Computed values

| compound | space group | theory | result |
|---|---|---|---|
| SrCaGa₄ | Imm2, orthorhombic | r2SCAN | ε2 at 0.5 eV excluding the intraband (Drude) term 23; ε2 at 0.75 eV excluding the intraband (Drude) term 25; ε2 at 1 eV excluding the intraband (Drude) term 25; ε2 at 1.25 eV excluding the intraband (Drude) term 28; ε2 at 1.5 eV excluding the intraband (Drude) term 28; ε2 at 2 eV excluding the intraband (Drude) term 26 |
| La2Ag3In4Ga | P-4m2 | r2SCAN | formation energy per atom -0.44 eV per atom |